Calculated properties

Calculations on C12H19NO7 [P21] with r2SCAN+rVV10 yield an electron density of states mass of 22 m_e, an effective density of conduction states at 300 K of 2.6e+21 per cm³, a distance to the next conduction band of 0.00 eV, a hole mass of 10 m_e, a hole density of states mass of 13 m_e and an effective density of valence states at 300 K of 1.2e+21 per cm³.
With r2SCAN+U, we obtain for SrVO(PO4) [C2/c] a density of 4.25 g/cm³.
With r2SCAN meta-GGA, we obtain for Fe2Pd9Sn [P4/mmm] a volume of 15 Å³ per atom.
With r2SCAN + spin-orbit coupling, we obtain for CsCr5Se8 [C2/m] a magnetic anisotropy constant of 0.043 MJ/m³, a magnetic anisotropy energy of 0.017 meV per magnetic atom and a spin magnetisation of 0.56 T.